Calculated properties

the reaction N2H4* + I* → NH2NH* + HI* on Mo(321) precovered with 5.4 I per nm², 1.11 nm² cell by rev-vdW-DF2 (remark: this method missed its lab check on clean surfaces' barriers; the layer rearranges into a higher form than its reference, and a lower one may exist; it binds differently on the clean surface) => ΔE_TS relative to the clean surface (gas-phase reference for both) 1.51 eV
reaction Rh(C2H4)2(acac)* → Rh(CH3C(O)CHC(CH2)O)(C2H4)2* + H* on Rh(111) precovered with 11.4 Al per nm², 1.57 nm² cell, acac: acetylacetonate by optB88-vdW//rev-vdW-DF2 (remark: the same calculation in rev-vdW-DF2 missed its lab check on clean surfaces' barriers; the layer has a lower arrangement that the search missed; the barrier may be far too high, as the path may not begin at the reactant's lowest pose; the surface itself rearranges; the search may have missed a lower arrangement of the layer; the clean surface's value is doubtful; it binds differently on the clean surface) => ΔE_TS relative to the clean surface (gas-phase reference for both) -0.86 eV